DFT results

When phosphorus grain-boundary diffusion along the CSL Σ5 (210)[001] symmetric tilt boundary in face-centred cubic copper is calculated with DFT-PBEsol (remark: the same calculation in r2SCAN missed its lab check), the migration barrier of the pair of substitutional P and a vacancy on Cu sites (along [001]) is 0.89 eV, the migration barrier of the pair of substitutional P and a vacancy on Cu sites (along [1-20]) is 1.04 eV, the migration barrier of the P interstitial or interstitialcy (along [001]) is 0.74 eV and the migration barrier of the P interstitial or interstitialcy (along [1-20]) is 1.26 eV.